Simulation summary

Calculations on Ga4Ir5SiO20 [Cmmm] with r²SCAN yield a density of 8.61 g/cm³, an energy above competing phases of 65 meV/atom, a cohesive energy of 5.03 eV/atom and a states at Fermi level of 0.08 per eV per atom. Calculations on V₅CrF₂₄ [No. 3] with r²SCAN+rVV10 yield a density of 3.60 g/cm³, an energy above competing phases of 13 meV/atom and a cohesive energy of 4.74 eV/atom. Calculations on KBaScPoO6 [R-3m] with r²SCAN yield a density of 5.72 g/cm³, an energy above competing phases of 60 meV/atom and a cohesive energy of 4.84 eV/atom. With r²SCAN, we obtain for AlLiP₄ [No. 76] a density of 2.14 g/cm³, an energy above competing phases of 83 meV/atom and a cohesive energy of 3.54 eV/atom. Calculations on Bi2Se3 [P21/m] with r²SCAN+rVV10 yield a density of 7.12 g/cm³, an energy above competing phases of 13 meV/atom and a cohesive energy of 3.07 eV/atom. When Bi2Se3 (R-3m) is measured, the density is 7500 kg/m³ and the cohesive energy is 2.62 eV per atom (heats of formation). With r²SCAN+rVV10, we obtain for Cs2Ca2BiSb [P21/m] a density of 4.69 g/cm³, an energy above competing phases of 53 meV/atom and a cohesive energy of 2.81 eV/atom. With r²SCAN, we obtain for La6N5F [C2/m] a density of 6.92 g/cm³, an energy above competing phases of -32 meV/atom, a cohesive energy of 5.87 eV/atom and a states at Fermi level of 0.25 per eV per atom. Calculations on Sc₉Pb₂N₆S₂ [No. 164] with r²SCAN yield a density of 5.67 g/cm³, an energy above competing phases of 51 meV/atom, a cohesive energy of 5.86 eV/atom and a states at Fermi level of 0.21 per eV per atom. With r²SCAN+rVV10, we obtain for CuRb₂P [No. 63] a density of 3.88 g/cm³, an energy above competing phases of -29 meV/atom and a cohesive energy of 2.73 eV/atom. Calculations on Ba3SiTe5 [Pna21] with r²SCAN yield a density of 5.01 g/cm³, an energy above competing phases of 36 meV/atom and a cohesive energy of 3.89 eV/atom. With r²SCAN, we obtain for Ga₄Re₁₂W₁₃ [No. 217] (spin polarization neglected) a density of 17.92 g/cm³, a cohesive energy of 6.95 eV/atom and a states at Fermi level of 0.604 per eV per atom. Calculations on MgBe₂P₂O₈ [No. 14] with r²SCAN yield a density of 2.91 g/cm³ and a cohesive energy of 5.75 eV/atom.